According to r2SCAN, monoclinic Hf₃BSe₃ in #11 has a states at Fermi level with spin-orbit coupling of 0.22 per eV per atom.